## Ta4NbFe (C2/m)
DFT-r2SCAN results
density of states within about 0.4 eV of the Fermi level: 0.885 states/eV per atom
spin polarisation near the Fermi level: -3.90 %
shear modulus (Hill average): 64.52 GPa
Young's modulus (Hill average): 173.8 GPa
largest spin moment on one atom: 1.625 μB
energy of mixing from Ta5Fe and Nb5Fe in the C2/m structure: -16.70 meV/atom

## rhombohedral SrMg2Zn2Ge2 (R-3m), gold incorporated on the zinc sublattice, substituted fraction x = 1/8
DFT-PBEsol results
remark: doubtful
density of states within about 0.4 eV of the Fermi level: 0.250 states/eV per atom

## tetragonal Ti2Ni2Cu2InAl (P-4m2), tungsten incorporated on the titanium sublattice (14-fold site), substituted fraction x = 1/8
r2SCAN+SOC results
density of states within about 0.4 eV of the Fermi level: 0.408 states/eV per atom

## cubic Zr6BiSb (Pm-3), aluminum incorporated on the antimony sublattice, substituted fraction x = 1/8
SOGGA results
density of states within about 0.4 eV of the Fermi level: 1.335 states/eV per atom

## rhombohedral Rh3S8 (R-3), neutral sulfur interstitial, supercell size: 33 atoms
DFT-HSE06 results
density of states within about 0.4 eV of the Fermi level: 0.263 states/eV per atom

## FePt2Ni9 (P4/mmm), Ag substituting for Pt, 1 in 8
r2SCAN+rVV10 results
density of states within about 0.4 eV of the Fermi level: 0.877 states/eV per atom
spin polarisation near the Fermi level: -65.10 %
net spin moment of the cell: 42.34 μB
largest spin moment on one atom: 3.194 μB

## tetragonal Ba2Rh3IrSn4 (P-4m2), neutral rhodium vacancy (4-fold site), supercell size: 30 atoms
r2SCAN+SOC results
density of states within about 0.4 eV of the Fermi level: 0.582 states/eV per atom

## TiS (P-6m2), Au substituting for Ti, 1 in 18
DFT-PBEsol results
density of states within about 0.4 eV of the Fermi level: 0.406 states/eV per atom

## tetragonal Ti5Se4 (I4/m), nitrogen incorporated on the selenium sublattice, substituted fraction x = 1/12
DFT (LDA) results
density of states within about 0.4 eV of the Fermi level: 0.724 states/eV per atom

## cubic Ir7In (Fm-3m), neutral iridium-on-indium antisite defect, supercell size: 32 atoms
DFT (LDA) results
density of states within about 0.4 eV of the Fermi level: 0.854 states/eV per atom

## trigonal Zr6AlTe2 (P31m)
HISS results
density of states within about 0.4 eV of the Fermi level: 0.562 states/eV per atom

## orthorhombic La2AgZn4Ge3 (C222), tin incorporated on the germanium sublattice (4-fold site), substituted fraction x = 1/9
DFT-PBEsol results
density of states within about 0.4 eV of the Fermi level: 0.298 states/eV per atom